Computed values

Q: What does DD-PBE0 on HSE06 geometries give for the nitrogen-scandium pair (N(O)–Sc(Hf)) in ferroelectric orthorhombic hafnium(IV) oxide (charge +1, spin 1/2, on the O site with 3 Hf at a mean 2.10 Å, about C1 symmetry, nucleus: Hf with 7 O at 2.09 to 2.29 Å, 3.08 Å from the atom with the most spin) (remark: the electron may be partly the host's own)?
A: The N↑ − N↓ in the atom's Voronoi cell is 0.009 electrons.